Calculated properties

crystal  symmetry  system  functional  remark  V/N [Å³/atom]
InFeB$_2$O$_6$  R$\bar{3}$  uniaxial [11$\bar{2}$0] strain of -2%  PBEsol  not the ground state  9.7
VMo3Cu4Al4  I4mm  at 8 GPa  MACE-MPA-0 (machine-learned potential)  -  13.4
AgCuHgSnTe$_4$  I$\bar{4}$  -  PBEsol  -  31.1
Cd$_3$Mg$_2$SeTe$_4$  I$\bar{4}$m2  -  PET-OMat-S+D3(BJ) (machine-learned potential)  -  32.4